When F on the O site ($\mathrm{F_{O}}$) (site 2 of 2) in LiLa$_2$AuO$_2$Te$_2$ [P$\bar{4}$m2] (substituted fraction x = 1/8) is calculated with r2SCAN meta-GGA, the substitution energy E$_{sub}$ is 0.62 eV.

When P on the Se site ($\mathrm{P_{Se}}$) (site 3 of 4) in MgCd$_5$Se$_4$Te$_2$ [P3m1] (substituted fraction x = 1/12) is calculated with OFR2 (remark: doubtful: it includes the strain energy of another functional's geometry), the substitution energy E$_{sub}$ is 1.96 eV.

When As on the Se site ($\mathrm{As_{Se}}$) (site 1 of 4) in 6R-TaSe$_2$ (substituted fraction x = 1/16) is calculated with HSE06+D3(BJ), the substitution energy E$_{sub}$ is 1.12 eV.

When Pt substituting for Pd (next to 8 Au and 4 Pd) in Pd3Au4Bi [I4/mmm] (1 in 15) is calculated with MACE-MPA-0 (machine-learned potential), the substitution energy E$_{sub}$ is 0.32 eV.

We ran HSE06 hybrid DFT on As on the Se site ($\mathrm{As_{Se}}$) (next to 4 Zn) in ordered Cd$_{0.125}$Zn$_{0.875}$S$_{0.75}$Se$_{0.25}$ [P1] (substituted fraction x = 1/4) and found that its substitution energy E$_{sub}$ is 2.47 eV.

We ran DFT (PBEsol) on Ir substituting for Co in AuCoS2 [P63/mmc] (1 in 8) and found that its substitution energy E$_{sub}$ is 0.49 eV.

We ran optB88-vdW on Ag on the Au site ($\mathrm{Ag_{Au}}$) (site 1 of 4) in intermetallic Au$_4$In$_3$Sn$_3$ [P3m1] (substituted fraction x = 1/12) (remark: doubtful: it includes the strain energy of another functional's geometry) and found that its substitution energy E$_{sub}$ is 0.54 eV.

When Au on the Co site ($\mathrm{Au_{Co}}$) in intermetallic BaLa$_2$Co [R3m] (substituted fraction x = 1/7) is calculated with PET-OMat-S (machine-learned potential), the substitution energy E$_{sub}$ is -1.21 eV.

We ran PET-OMat-S (machine-learned potential) on Zn on the Ni site ($\mathrm{Zn_{Ni}}$) in magnesium nickel arsenide Mg$_2$Ni$_3$As [R$\bar{3}$m] (substituted fraction x = 1/12) and found that its substitution energy E$_{sub}$ is 0.56 eV.

We ran HSE06 hybrid DFT on Ga substituting for Al (site 6 of 6) in PtNiCu2Al6 [P3m1] (1 in 24) and found that its substitution energy E$_{sub}$ is 0.32 eV.

When Sn substituting for Ti (site 1 of 6) in Ti2CN [P3m1] (1 in 24) is calculated with r2SCAN meta-GGA, the substitution energy E$_{sub}$ is 6.64 eV.

When Ga on the Ge site ($\mathrm{Ga_{Ge}}$) in yttrium germanide Y$_5$Ge$_3$ [P6$_3$/mcm] (substituted fraction x = 1/12) is calculated with vdW-DF3-opt2 (remark: doubtful: it includes the strain energy of another functional's geometry), the substitution energy E$_{sub}$ is 0.88 eV.

We ran PET-OMat-S (machine-learned potential) on vanadium on the Cr site in scandium chromium hydride Sc$_2$CrH$_6$ [Fm$\bar{3}$m] (substituted fraction x = 1/4) and found that its substitution energy E$_{sub}$ is 0.59 eV.

We ran PET-OMat-S (machine-learned potential) on In on the Ge site ($\mathrm{In_{Ge}}$) (site 5 of 5) in tin germanide SnGe$_5$ [P2$_1$] (substituted fraction x = 1/20) and found that its substitution energy E$_{sub}$ is 0.31 eV.

When Cd on the Au site ($\mathrm{Cd_{Au}}$) in potassium gold antimonide K$_2$AuSb [Cmcm] (substituted fraction x = 1/8) is calculated with r2SCAN meta-GGA (remark: doubtful), the substitution energy E$_{sub}$ is 1.06 eV.

When Sb on the Ge site ($\mathrm{Sb_{Ge}}$) (next to 4 Ir and 2 Pt) in iridium platinum germanide Ir$_3$PtGe$_4$ [Pm] (substituted fraction x = 1/16) is calculated with SevenNet-0 (machine-learned potential), the substitution energy E$_{sub}$ is 0.29 eV.

When Si on the Pt site ($\mathrm{Si_{Pt}}$) in L12 TiPt$_3$ (substituted fraction x = 1/24) is calculated with r2SCAN meta-GGA, the substitution energy E$_{sub}$ is 1.69 eV.

We ran AM05 on Ga on the Al site ($\mathrm{Ga_{Al}}$) (site 1 of 3) in intermetallic AgAl$_5$ [P4/mmm] (substituted fraction x = 1/20) (remark: doubtful: it includes the strain energy of another functional's geometry) and found that its substitution energy E$_{sub}$ is 0.04 eV.

We ran DFT (PBEsol) on P on the C site ($\mathrm{P_{C}}$) (site 1 of 4) in ordered Ge$_{1.75}$Si$_{1.25}$C [P1] (substituted fraction x = 1/8) and found that its substitution energy E$_{sub}$ is -1.08 eV.

We ran PET-OMat-S (machine-learned potential) on Bi on the Sb site ($\mathrm{Bi_{Sb}}$) in MgPt$_7$Sb$_2$P$_2$ [C2/m] (substituted fraction x = 1/8) and found that its substitution energy E$_{sub}$ is 0.28 eV.

When Pb on the Cu site ($\mathrm{Pb_{Cu}}$) in copper mercury gallium telluride CuHg$_2$GaTe$_4$ [I$\bar{4}$2m] (substituted fraction x = 1/4) is calculated with DFT (PBEsol) (remark: doubtful), the substitution energy E$_{sub}$ is 0.96 eV.

We ran MACE-MPA-0 (machine-learned potential) on Zr on the Ta site ($\mathrm{Zr_{Ta}}$) (site 1 of 2) in lanthanum yttrium tantalum oxide LaYTa$_2$O$_8$ [C2] (substituted fraction x = 1/4) and found that its substitution energy E$_{sub}$ is 0.69 eV.

We ran vdW-DF3-opt1 on I on the Te site ($\mathrm{I_{Te}}$) (site 1 of 3) in Y$_3$GeTe$_2$ [C2/m] (substituted fraction x = 1/12) (remark: doubtful: it includes the strain energy of another functional's geometry) and found that its substitution energy E$_{sub}$ is 0.74 eV.

When B on the Si site ($\mathrm{B_{Si}}$) in Hf$_2$ZrSiC$_4$ [P3m1] (substituted fraction x = 1/4) is calculated with HSE06 hybrid DFT (remark: doubtful: it includes the strain energy of another functional's geometry), the substitution energy E$_{sub}$ is 2.02 eV.

We ran r2SCAN meta-GGA on Ca on the Sr site ($\mathrm{Ca_{Sr}}$) (16-fold site) in intermetallic Sr$_3$Ag$_{11}$ [C2/m] (substituted fraction x = 1/6) and found that its substitution energy E$_{sub}$ is 0.05 eV.

When Hf on the Sc site ($\mathrm{Hf_{Sc}}$) in intermetallic ScTa$_2$Al$_4$ [I4/mmm] (substituted fraction x = 1/4) is calculated with PET-MAD-S 1.6 (machine-learned potential), the substitution energy E$_{sub}$ is 0.29 eV.

When Se on the S site ($\mathrm{Se_{S}}$) (next to 2 Mg and 2 Zn) in ordered Mg$_{0.25}$Zn$_{0.75}$S [Pmm2] (substituted fraction x = 1/16) is calculated with r2SCAN meta-GGA, the substitution energy E$_{sub}$ is 0.42 eV.

When Ni on the Ru site ($\mathrm{Ni_{Ru}}$) in intermetallic MgSc$_3$Ru$_2$ [P4/mmm] (substituted fraction x = 1/8) is calculated with r2SCAN meta-GGA, the substitution energy E$_{sub}$ is 0.33 eV.

When In on the Nb site ($\mathrm{In_{Nb}}$) in palmierite-type Ba$_3$Nb$_2$O$_8$ [R$\bar{3}$m] (substituted fraction x = 1/4) is calculated with HSE06 hybrid DFT (remark: doubtful: it includes the strain energy of another functional's geometry), the substitution energy E$_{sub}$ is 10.62 eV.

When Sn on the Ga site ($\mathrm{Sn_{Ga}}$) (site 2 of 3) in intermetallic Y$_2$RuNi$_3$Ga$_4$ [P$\bar{4}$m2] (substituted fraction x = 1/16) is calculated with r2SCAN meta-GGA, the substitution energy E$_{sub}$ is 0.38 eV.

We ran HSE06 hybrid DFT on N on the S site ($\mathrm{N_{S}}$) (site 3 of 3) in Sc$_8$Se$_3$S$_4$ [C2/m] (substituted fraction x = 1/8) and found that its substitution energy E$_{sub}$ is 0.83 eV.

We ran PET-OMat-S (machine-learned potential) on Rh substituting for In in wurtzite InN [P63mc] (1 in 18) and found that its substitution energy E$_{sub}$ is 3.07 eV.